Calculated properties

## corundum-type In2O3 (R-3c), (0001) surface, 14.5 Å film
DFT (PBEsol) results
mean distance to the nearest neighbour: 2.094 Å
distance between the film's outermost nuclei: 12.31 Å
shortest distance between two atoms: 1.990 Å

## Cu(311) surface, 17.0 Å film
DFT-LDA results
mean distance to the nearest neighbour: 2.454 Å
distance between the film's outermost nuclei: 15.76 Å
shortest distance between two atoms: 2.411 Å

## ε-CoSi(001) surface, 4.4 Å film
DFT (PBE) results
mean distance to the nearest neighbour: 2.289 Å
distance between the film's outermost nuclei: 2.842 Å
shortest distance between two atoms: 2.278 Å

## CoAl$_{6}$, (001)-oriented film, about 13 Å thick, with Ti for the outermost Al
DFT (PBE) results
mean distance to the nearest neighbour: 2.548 Å
height between the outermost atoms: 11.61 Å
distance from a replaced site to the nearest atom of the rest of the film: 2.263 Å

## In$_{3}$AlGa$_{2}$Se$_{3}$Te$_{3}$, 2D form
DFT (PBEsol) results
mean distance to the nearest neighbour: 2.607 Å
height between the outermost atoms: 5.210 Å
lattice constant a: 6.931 Å
mean distance from Ga to its 4 nearest neighbours: 2.573 Å
mean distance from Al to its 4 nearest neighbours: 2.538 Å

## tetragonal SrAuSi$_{3}$(100) surface (I4mm, #107), 6.6 Å film
r2SCAN meta-GGA results
mean distance to the nearest neighbour: 2.646 Å
distance between the film's outermost nuclei: 4.605 Å
shortest distance between two atoms: 2.451 Å

## Si3CSn2 (Imm2), (010) surface, 17.7 Å film
DFT (PBEsol) results
mean distance to the nearest neighbour: 2.223 Å
distance between the film's outermost nuclei: 16.18 Å
shortest distance between two atoms: 2.057 Å

## L21 Co$_{2}$FeSi(110) surface, 7.9 Å film
DFT (PBE) results
mean distance to the nearest neighbour: 2.385 Å
distance between the film's outermost nuclei: 6.042 Å
shortest distance between two atoms: 2.338 Å

## B2 TiFe(110) surface, 12.4 Å film
DFT (PBEsol) results
remark: doubtful
mean distance to the nearest neighbour: 2.468 Å
distance between the film's outermost nuclei: 10.37 Å
shortest distance between two atoms: 2.365 Å

## layered LiMoO$_{2}$(11$\bar{2}$0) surface (R$\bar{3}$m, #166), 5.5 Å film
DFT (PBEsol) results
mean distance to the nearest neighbour: 1.957 Å
distance between the film's outermost nuclei: 4.191 Å
shortest distance between two atoms: 1.897 Å

## orthorhombic Hf$_{2}$NbN$_{3}$(001) surface (Immm, #71), 14.2 Å film
DFT (PBEsol) results
mean distance to the nearest neighbour: 2.191 Å
distance between the film's outermost nuclei: 12.57 Å
shortest distance between two atoms: 2.142 Å

## trigonal Hg$_{2}$Zn$_{2}$S$_{3}$Se(11$\bar{2}$0) surface (P3m1, #156), 6.1 Å film
DFT (PBE) results
mean distance to the nearest neighbour: 2.389 Å
distance between the film's outermost nuclei: 4.583 Å
shortest distance between two atoms: 2.268 Å

## trigonal InAlSb$_{2}$(11$\bar{2}$0) surface (P3m1, #156), 4.5 Å film
DFT (PBE) results
mean distance to the nearest neighbour: 2.690 Å
distance between the film's outermost nuclei: 3.047 Å
shortest distance between two atoms: 2.649 Å

## rhombohedral In$_{3}$Ga$_{2}$P$_{3}$As$_{2}$(11$\bar{2}$0) surface (R3m, #160), 8.2 Å film
DFT (PBEsol) results
mean distance to the nearest neighbour: 2.463 Å
distance between the film's outermost nuclei: 7.114 Å
shortest distance between two atoms: 2.337 Å

## InAlN$_{2}$, (11$\bar{2}$0)-oriented film, about 8 Å thick (on the ordered crystal's own axes), with Y for the outermost In
DFT (PBEsol) results
mean distance to the nearest neighbour: 1.936 Å
height between the outermost atoms: 7.199 Å
distance from a replaced site to the nearest atom of the rest of the film: 2.156 Å

## tetragonal Ga$_{4}$AlP$_{2}$As$_{3}$(100) surface (I$\bar{4}$m2, #119), 3.9 Å film
DFT (PBEsol) results
mean distance to the nearest neighbour: 2.340 Å
distance between the film's outermost nuclei: 3.313 Å
shortest distance between two atoms: 2.285 Å